- Cl-adsorbed AlN(10-10) (θ = 8.6 Cl/nm², initially adsorbate-free surface), reaction 1/2 Cl2(g) → Cl(surface), lateral cell area of 0.93 nm²: rev-vdW-DF2//r²SCAN+rVV10 (remark: not checked against measurements; a rebuilt layer, which a real surface needn't reach) mean differential reaction energy over the range from zero to this coverage -1.81 eV, mean energy of reaction for raising the coverage from 6.5 per nm² to this value -0.76 eV
- rutile SnO<sub>2</sub>(110) with 3.1 H/nm² adsorbed on the clean surface, reaction H(g) → H(surface), lateral cell area of 1.29 nm²: r²SCAN+rVV10 (remark: not checked against measurements; a rebuilt layer, which a real surface needn't reach; electrons probably enter the slab's conduction band, so it's sensitive to the cell and method; sensitive to the slab's thickness) mean differential reaction energy over the range from zero to this coverage -3.28 eV
- I-covered Rh(100) at a coverage of 10.5 I atoms/nm², starting from the clean surface, reaction I(g) → I(surface), lateral cell area of 1.15 nm²: RPBE//r²SCAN+rVV10 (remark: r2SCAN+rVV10 missed its lab check; a rebuilt layer, which a real surface needn't reach; r2SCAN+rVV10's magnetism here may be an artefact) mean differential reaction energy over the range from zero to this coverage -1.94 eV
- I-adsorbed TiN(100) (θ = 1.4 I/nm², initially adsorbate-free surface), reaction 1/2 I2(g) → I(surface), lateral cell area of 0.71 nm²: rev-vdW-DF2//r²SCAN+rVV10 (remark: not checked against measurements) mean differential reaction energy over the range from zero to this coverage -1.80 eV
- initially bare Mo(211), after adsorbing 16.5 S per nm², reaction H2S(g) → S(surface) + H2(g), 0.97 nm² cell: RPBE//r²SCAN+rVV10 (remark: r2SCAN+rVV10 missed its lab check; a rebuilt layer, which a real surface needn't reach; r2SCAN+rVV10's magnetism here may be an artefact) mean differential reaction energy over the range from zero to this coverage -1.19 eV
- initially clean, unterminated 4H-SiC(11-20) after adsorbing 7.5 nm⁻² of O, reaction 1/2 O2(g) → O(surface), lateral cell area of 1.07 nm²: HSE06//r²SCAN+rVV10 (remark: r2SCAN+rVV10 missed its lab check on metals; a rebuilt layer, which a real surface needn't reach) mean differential reaction energy over the range from zero to this coverage -4.27 eV, mean energy of reaction for raising the coverage from 3.7 per nm² to this value -4.63 eV
- HBr/GaN(10-10) (3.0 molecules nm⁻² adsorbed on the clean surface), reaction HBr(g) → HBr(surface, split or whole), lateral cell area of 0.99 nm²: rev-vdW-DF2//r²SCAN+rVV10 (remark: not checked against measurements) mean differential reaction energy over the range from zero to this coverage -3.07 eV, mean energy of reaction for raising the coverage from 2.0 per nm² to this value -2.85 eV
- O-covered Ta(110) at a coverage of 26.1 O atoms/nm², starting from the clean surface, reaction O(g) → O(surface), lateral cell area of 0.92 nm²: rev-vdW-DF2//r²SCAN+rVV10 (remark: r2SCAN+rVV10 missed its lab check; a rebuilt layer, which a real surface needn't reach) mean differential reaction energy over the range from zero to this coverage -7.47 eV